| crystal | symmetry | system | method | remark | result | measured |
|---|---|---|---|---|---|---|
| Al7As6Sb | R3m | - | DFT-HSE06 | - | calculated smallest direct gap 1.585 eV | - |
| Bi2Ba2O5 | P2_1/c | - | DFT-PBEsol | - | ΔHf -1.98 eV/atom | - |
| 4H-SiC | - | - | DFT-HSE06 | - | calculated bandgap energy 3.18 eV | band gap 3.26 eV (4H, indirect) |
| Zn6HgS6Se | R3m | - | DFT-HSE06 | - | calculated smallest direct gap 1.910 eV | - |
| MgPbF6 | Fm-3m | - | DFT-PBEsol | - | ΔHf -2.52 eV/atom | - |
| La2Rb2SSe3 | P3m1 | constrained to the Cs2La2SSe3 lattice | DFT-HSE06 | - | calculated bandgap energy 3.11 eV | - |
| FeSc3O | Pm-3m | - | DFT-r2SCAN | without LO-TO splitting | highest phonon wavenumber at q = 0 (without LO–TO splitting) 453 cm⁻¹ | - |
| GaMnSi | P4/nmm | - | SOGGA11 | - | volume 13.1 Å³ per atom | - |